Computed values

With HSE06, we obtain for a neutral Ti-on-Hf antisite in HfTiN [P3m1] (27-atom cell) a N(E) within ~0.4 eV of E<sub>F</sub> of 0.549 states/eV per atom.
With r²SCAN, we obtain for Sn replacing Al in Sc<sub>9</sub>ZrAl<sub>2</sub> [P4/mmm] (1 in every 4 substituted) a N(E) within ~0.4 eV of E<sub>F</sub> of 1.277 states/eV per atom.
Calculations on TiTaMo<sub>4</sub> [Cmmm] with PBEsol yield a N(E) within ~0.4 eV of E<sub>F</sub> of 0.634 states/eV per atom.
With r²SCAN, we obtain for Hg substituting for In in HfCoPtIn [R3m] (1 in 8) a N(E) within ~0.4 eV of E<sub>F</sub> of 0.330 states/eV per atom, a net spin magnetization integrated over the cell of 0.007 Bohr magnetons and a largest on-site spin moment of 1.707 Bohr magnetons.
With MS-PBEl, we obtain for a neutral Ba vacancy in Ba2RhIr3Sn4 [P-4m2] (30-atom cell) a N(E) within ~0.4 eV of E<sub>F</sub> of 0.594 states/eV per atom.
Calculations on Au replacing Fe in Mn<sub>3</sub>FeSi<sub>4</sub> [R3] (1 in every 4 substituted) with r²SCAN yield a N(E) within ~0.4 eV of E<sub>F</sub> of 0.449 states/eV per atom, a DOS spin polarization near E<sub>F</sub> of -40.33 %, a net spin magnetization integrated over the cell of 27.05 Bohr magnetons and a largest on-site spin moment of 2.341 Bohr magnetons.
With r2SCAN-L, we obtain for Hf substituting for Y in Y4SiSb2 [I-42d] (1 in 16) a N(E) within ~0.4 eV of E<sub>F</sub> of 0.801 states/eV per atom.
With r²SCAN, we obtain for W replacing Mo (14-fold site) in Nb<sub>4</sub>Mo<sub>3</sub>Rh [Pmmm] (1 in every 12 substituted) a N(E) within ~0.4 eV of E<sub>F</sub> of 0.632 states/eV per atom.
With mBEEF, we obtain for Fe11Si5 [Pm-3m] a N(E) within ~0.4 eV of E<sub>F</sub> of 0.572 states/eV per atom, a DOS spin polarization near E<sub>F</sub> of 57.40 % and a largest on-site spin moment of 2.852 Bohr magnetons.
With HSE06, we obtain for N replacing O in Sc<sub>9</sub>In<sub>3</sub>O<sub>2</sub> [P-3m1] (1 in every 4 substituted) a N(E) within ~0.4 eV of E<sub>F</sub> of 0.737 states/eV per atom.
Calculations on a neutral Ti vacancy in Ti2FeAl3 [P63/mmc] (36-atom cell) with SOGGA (remark: doubtful: the result may owe much to the strain of another method's geometry) yield a N(E) within ~0.4 eV of E<sub>F</sub> of 0.999 states/eV per atom.
With PBEsol, we obtain for W replacing Zr (site 2 of 3) in ordered Hf<sub>0.625</sub>Zr<sub>0.375</sub>C [P3m1] (1 in every 9 substituted) a N(E) within ~0.4 eV of E<sub>F</sub> of 0.251 states/eV per atom.
Calculations on B<sub>6</sub>C [R-3m] with SCAN+rVV10 yield a N(E) within ~0.4 eV of E<sub>F</sub> of 0.154 states/eV per atom.
Calculations on CdSnAsSb [R3m] with HSE06 yield a N(E) within ~0.4 eV of E<sub>F</sub> of 0.049 states/eV per atom.
With HISS, we obtain for τ4-FeAl<sub>3</sub>Si<sub>2</sub> [Pbcn] a N(E) within ~0.4 eV of E<sub>F</sub> of 0.200 states/eV per atom.
With PBEsol, we obtain for Ta4Mo3Ir [Pmmm] a N(E) within ~0.4 eV of E<sub>F</sub> of 0.535 states/eV per atom.